First-principles data

Within rev-vdW-DF2, SiH₂I₂ adsorbed on Cl-precovered (7.8 nm⁻²) Si-terminated NiSi₂(111) (cell cross-section 1.15 nm^2) is found to have a Bader charge on the adsorbate (net) of 0.04 e, a change in work function due to adsorption of -0.05 eV and an upper end of the adsorbate's harmonic vibrational spectrum of 2196 cm^-1.
the Ir monomer at an A step (square microfacet) on Pt(111) was studied in transition-state theory on RPBE with PBEsol's prefactor (remark: the same calculation in r2SCAN+rVV10 missed its lab check on barriers; functionals disagree on its spin), where its k_hop,down per path (T = 25 °C) equals 1900 s⁻¹, its k_hop,down per path (T = 100 °C) equals 130000 s⁻¹, its k_hop,down per path (T = 250 °C) equals 1.5e+07 s⁻¹ and its k_hop,down per path (T = 400 °C) equals 2.2e+08 s⁻¹.
acetic-acid-assisted hydrolysis of the Si-O bond in SiF₃-OSiH₃, a cluster model of SiO₂, in aqueous solution (3 additional explicit water molecules, 1 M etchant, associative mechanism) was studied in ωB97M-V/C-PCM//B3LYP-D4 (remark: this method missed its lab check), where its free energy of activation ΔG_act (25 °C, max. rise from reactants or any prior minimum) equals 38.2 kJ/mol and its log10 k (Eyring, per bond, k in s⁻¹, 25 °C, 1 M etchant) equals 6.1.
Within G0W0@ωB97X-D3(BJ)//ωB97X-D3(BJ), gaseous AlCl2(OtBu) (name: (tert-butoxo)dichloroaluminium) (remark: not checked against measurements) is found to have a BE of occupied level 2 (levels counted from the highest, degeneracies grouped) of 12.0 eV, a BE of occupied level 3 (levels counted from the highest, degeneracies grouped) of 12.2 eV, a BE of occupied level 4 (levels counted from the highest, degeneracies grouped) of 12.5 eV, a BE of occupied level 5 (levels counted from the highest, degeneracies grouped) of 12.6 eV, a BE of occupied level 6 (levels counted from the highest, degeneracies grouped) of 12.9 eV and a BE of occupied level 7 (levels counted from the highest, degeneracies grouped) of 13.5 eV.
An ordered monolayer of the carboxylic acid C7H5F9O2 (R-COOH → RCOO* + ½ H2, R = 1H,1H,2H,2H-perfluorohexyl) on pristine (111) facet of Au (surface density 2.29 molecules per nm², 1 in each cell) was studied in rev-vdW-DF2 (remark: without the herringbone reconstruction), where its number of gauche dihedrals in the tail chains equals 0 per cell, its mean number of adsorbate–substrate bonds equals 2 per molecule and its average O–Au bond length (molecule–surface) equals 2.25 angstrom.
Within r²SCAN on HSE06 geometries, Cr on Al's site in α-Al2O3 (R-3c) (charge +2, spin 1/2, about C1 symmetry, nucleus: Al with 6 O at 1.84 to 1.95 Å, 3.3 Å from the atom with the most spin) is found to have an e²qQ/h of ²⁷Al of 2.80 MHz and a net spin within the atom's Voronoi cell of 0.004 electrons.
A defect pair of an Al-on-Ge substitution and a Si-on-Ge substitution in α-quartz GeO₂ (P3₁21) (charge -1, C1 symmetry, local vibrational mode: the 3rd highest of 11) was studied in r2SCAN (remark: may lie within the host's longitudinal optical band), where its kinetic energy distribution (KED) fraction for the more strongly contributing of 2 O atoms located 1.64 Å from the defect Si equals 0.30, its mode kinetic energy fraction on O at 1.64 Å from the defect Si atom (lower value of 2 such neighbors) equals 0.26 and its fractional contribution of the defect's silicon atom to the kinetic energy of the mode equals 0.16.
Within PBEsol, wz-Al₀.₆₇Sc₀.₃₃N:Ca,Hf with 8.33% Ca and 8.33% Hf as percentages of all cation sites (zero stress, single Al₂₄Sc₁₆Hf₄Ca₄N₄₈ SQS, homogeneous polarization switching via the nonpolar h-BN-like phase) (remark: not checked against measurements) is found to have a barrier height for polarization switching of 25.2 meV per formula unit, a relative energy of the reversed state (initial state = 0, dopants not redistributed) of 9.4 meV per formula unit and a P_s = ΔP/2 along the c axis of 80.5 μC cm⁻².
A Tc-on-Hf substitution in monoclinic HfO₂ (P2₁/c) (charge 0, spin 3/2, about C1 symmetry, nucleus: O with 3 Hf at 2.07 to 2.13 Å, 2.71 Å from the atom with the most spin) was studied in r²SCAN on HSE06 geometries (remark: in a test radical the isotropic part was over 25% off the all-electron value), where its isotropic hyperfine parameter a for ¹⁷O equals -7.98 MHz and its ¹⁷O dipolar hyperfine coupling T (A∥ = a_iso + 2T) equals -2.24 MHz.
Sb migration by the vacancy mechanism in TaC (Fm-3m) (on C's site, paired with a vacancy of C) was studied in r2SCAN (remark: not checked against measurements; may not be converged with the cell's size), where its binding energy of the solute–vacancy pair (positive values mean binding) equals 0.42 eV.
Within r²SCAN+rVV10, a single Co adatom on Cu(100) with Ge in a quarter of its top layer (remark: the added element's arrangement is assumed) is found to have a distance to the closest Cu atom at the transition state for the easiest surface hop of 2.31 angstrom, a Δz from the clean surface's topmost atom, at the saddle point of the hop with the lowest activation energy of 1.66 angstrom, a Bader charge at the saddle point of the lowest-barrier hop of 0.22 e and an absolute Hirshfeld spin moment of the adatom at the saddle point of the easiest hop of 2.17 Bohr magnetons.
Within LAK on r²SCAN geometries, an O atom (bonded to 2 In, 1 Ga and 1 Zn; 2.57 Å from the defect) at interstitial H (charge -1; as H on metal; nearest metals In at 1.8 Å, Zn at 1.9 Å, Ga at 2.3 Å, In at 2.6 Å and In at 3.5 Å) in a-InGaZnO (In:Ga:Zn = 2:3:1) (remark: such values missed their lab check; a learned potential made the glass; usually not the lowest form at this charge; includes a lasting rearrangement of the glass) is found to have a NQCC C_Q for ¹⁷O of -1.78 MHz.
Re diffusion via vacancies in RhSi (Pnma) (substitutional on the Rh site, paired with a Rh vacancy, b < a < c setting) was studied in r2SCAN (remark: not checked against measurements), where its binding energy of the solute–vacancy pair (positive values mean binding) equals 0.31 eV.
Within r2SCAN, Co migration along the N-terminated Cu(111)/TiN(111) coincidence interface (4:3 coincidence cell, rotation angle 30°, TiN strained by -2.4% and -2.4%) (remark: this method missed its lab check; an idealized interface) is found to have a migration energy of the substitutional cobalt–copper vacancy complex along [-101] of 0.80 eV and a migration energy of the substitutional cobalt–copper vacancy complex along [1-21] of 0.80 eV.
CH4 adsorbed on GaN(0001), with three F for every four top Ga atoms (coverage 0.95 per nm², intact) was studied in rev-vdW-DF2//r²SCAN+rVV10 (remark: not checked against measurements; the slab has an unscreened polarization field; a bond of the surface opens), where its E_slab+ads − E_slab − E_ads,free equals -0.12 eV.
Within HSE06, a W-on-In substitution in ordered In₀.₂₅Al₀.₇₅As (P-43m) (ordered alloy) is found to have a luminescence band width at 300 K for capture of a hole by the defect with charge 0 of 0.24 eV.
He trapped at a vacancy of Si in ZrSi2 (Cmcm) (the lowest of the inequivalent Si sites) was studied in PBEsol on rescaled r²SCAN geometries (remark: not checked against measurements), where its log₁₀(N_vac/N_host) for a trapped He fraction of 0.5 at T = 100 °C equals -25.0, its log₁₀(N_vac/N_host) for a trapped He fraction of 0.5 at T = 400 °C equals -14.4 and its log₁₀(N_vac/N_host) for a trapped He fraction of 0.5 at T = 800 °C equals -9.5.
Within optB88-vdW//rev-vdW-DF2, the reaction 5 Ti(CH3)Cl3(g) + 27/2 Si2Cl6(g) + 5/2 H2(g) → Ti5Si3(s) + 24 SiCl4(g) + 5 CH4(g) (remark: this method missed its lab check, putting depositions too far uphill) is found to have a ZPE-uncorrected reaction energy (electronic energies only) of -2.28 eV, a thermodynamic driving force as ΔG of reaction at 200 °C, each gas at 1 bar of -5.15 eV, a thermodynamic driving force as ΔG of reaction at 300 °C, each gas at 1 bar of -5.74 eV and a thermodynamic driving force as ΔG of reaction at 400 °C, each gas at 1 bar of -6.28 eV.
Within r²SCAN ΔSCF on HSE06 geometries, a C atom (bonded to 4 Si at 1.81 to 1.91 Å; bonded to the added Si; 2.3 Å into the 4H-SiC from the interface) at Si on C's site (charge +2; 2.6 Å into the 4H-SiC from the interface) in a stack of SiO2 on 4H-SiC(11-20) (remark: atoms' shifts narrowly missed their lab check; one small model of the interface; includes a wider rearrangement of the stack; atoms move off their sites; not converged with the cell's size) is found to have a C 1s binding energy minus its average over interior sites of the 4H-SiC without the defect of 0.79 eV.
c-C(CH₂CH₃)CH₂CH₂CHCH/Ir(100) was studied in optB88-vdW//rev-vdW-DF2 (remark: the same calculation in rev-vdW-DF2 missed its lab check), where its ΔE_form (ref. CH₄(g) and H₂(g)) equals 4.26 eV.
Within HISS, a Ge dangling bond (backed by two O and one Ge) with B in place of the Ge near the interface of GeO2 on Ge(001) (model 2) (1.2 Å deep in a-GeO₂, measured from interface 1) (remark: one site in one model; not checked against measurements) is found to have a passivation reaction energy (negative if exothermic) exchanging atoms with α-rhombohedral B and Ge (Fermi level at mid-gap of Ge) of -2.25 eV.
Within RPBE, a native Al interstitial in PdAl (P2₁3) (remark: the same calculation in r2SCAN missed its lab check on diffusion in compounds; its lowest form is Al on Pd's site plus Pd interstitial) is found to have a saddle-point energy relative to the unreconstructed defect of 0.10 eV.
Within HSE06 ΔSCF on r²SCAN geometries, a Ga atom (neighbours O at 1.82, 1.84, 1.96, 2.07 and 2.26 Å; nearest metal Zn at 2.97 Å; 2.34 Å from the defect) at interstitial H (charge +1; as a hydroxyl; nearest metals Ga at 2.3 Å, Zn at 2.4 Å, Zn at 2.4 Å, Ga at 2.7 Å and Ga at 3.0 Å) in amorphous In-Ga-Zn oxide (In:Ga:Zn = 1:4:1) (remark: not checked against measurements; a learned potential made the glass; without the cell's charged background, about 0.2 eV higher per unit of positive charge) is found to have a ΔBE(Ga 2p) relative to the Ga mean in the defect-free film of 0.37 eV.
TaCl₂F₃ + HCl → TaCl₃F₂ + HF (gas-phase protonolysis) was studied in transition-state theory with Eckart tunneling on ωB97M-V//ωB97X-D3(BJ) (remark: this method missed its lab check on rates), where its log10 of the per-collision reaction probability at 100 °C in the high-pressure limit equals -7.7, its log10 of the per-collision reaction probability at 200 °C in the high-pressure limit equals -7.0, its log10 of the per-collision reaction probability at 300 °C in the high-pressure limit equals -6.5 and its log10 of the per-collision reaction probability at 400 °C in the high-pressure limit equals -6.1.
a free-standing (010) slab of monoclinic (P21/c) ZrO₂ with 6 cation layers (O-to-N exchange at 3:2, 1× per face per 27 Å² cell) was studied in one-shot HSE06 on r²SCAN+rVV10 orbitals and geometries (remark: not checked against measurements; the k-mesh can miss a band edge), where its ionisation energy (mean of both faces) equals 6.12 eV and its electron affinity averaged over both surfaces equals 2.42 eV.
Within ωB97M-V/SMD//B3LYP-D4, the transition state of neutral hydrolysis of the Zr-O bond in Zr(OH)₃-OZr(OH)₃ (ZrO₂ cluster) in aqueous solution (4 further explicit waters, in pure water, hydrolysis; at this point: Zr-O breaks) is found to have a Wiberg bond order (WBO) of the zirconium–oxygen bond to the leaving group of 0.10, an IAO charge on the central Zr atom of 1.77 e and an IAO atomic charge on the departing O atom of -0.71 e.
Within HSE06 ΔSCF on r²SCAN+rVV10 geometries, a Mo atom (bonded to 6 F, and to O of the surface) of intact adsorbed MoF6 on hydroxylated wurtzite ZnO(0001), with 5.6 bridging OH per nm² (coverage 0.92 per nm²) (remark: not checked against measurements; the slab has an unscreened polarization field; partly dissociated, with a bond stretched by over 18%; a bond of the surface opens; less sure, as electrons probably drifted into a level that the hole pulls down; less sure for a transition metal in a compound) is found to have a Mo 3d5/2 binding energy shift relative to Mo bonded to 6 F in gas-phase MoF₆ of -6.87 eV.
A Cu-on-Sb substitution in antimonselite (Sb₂Se₃) (4c Wyckoff site, 5 Se neighbors, mean distance 2.84 Å) was studied in r²SCAN+rVV10 (remark: this charge state isn't settled), where its nearest-neighbour Cu–Se distance, charge state -4 equals 2.33 angstrom and its off-center displacement of Cu (charge state -4) equals 1.14 angstrom.
CdTe (space group F-43m) doped with 2.3×10²⁰ cm⁻³ Al occupying 1.56% of the Cd sublattice (periodic doping, neutral charge state, lattice vectors held at pristine r2SCAN+rVV10 values, SOC off) was studied in r2SCAN (remark: the same calculation in HSE06 missed its lab check), where its theoretical ΔE_g on doping (host-like band edges) equals -0.022 eV.
Li on Mg's site next to Sc on Mg's site in MgO (Fm-3m) (charge +1, spin 1/2, about Cs symmetry, nucleus: Li with 6 O at 1.95 to 2.32 Å, part of the defect, 2.32 Å from the atom with the most spin) was studied in DD-PBE0 on HSE06 geometries (remark: HSE06, which gave the structure, may spread the hole too far), where its a_iso(⁷Li) equals -5.55 MHz, its ⁷Li dipolar hyperfine coupling T (A∥ = a_iso + 2T) equals 2.23 MHz, its C_Q(⁷Li) equals -0.07 MHz and its net spin within the atom's Voronoi cell equals 0.001 electrons.
HCl-modified AlN(0001) (6.0 HCl adsorbed per nm², top Al initially 75% NH₂-capped and 25% NH₃-capped) (1.00 nm^2 surface supercell) was studied in r²SCAN+rVV10 (remark: from a provisional projection; the polar slab has an unscreened field), where its ⟨ICOHP⟩ of intact Al–N back bonds, before modification, surface Al sites taking up 1 added Cl equals -5.76 eV and its avg. ICOHP (Al–N back bonds, intact), after modification, surface Al bound to 1 added Cl equals -5.67 eV.
Within rev-vdW-DF2, an ordered monolayer of the phosphonic acid C6H7O3P (R-PO(OH)2 → RPO3H* + ½ H2, R = phenyl) on clean RuAl(110) surface (surface density 3.99 molecules per nm², 2 in each cell) (remark: r2SCAN+rVV10's magnetism here may be an artefact) is found to have a mean number of adsorbate–substrate bonds of 2 per molecule, an average O–Al bond length (molecule–surface) of 1.90 angstrom and an average O–Ru bond length (molecule–surface) of 2.23 angstrom.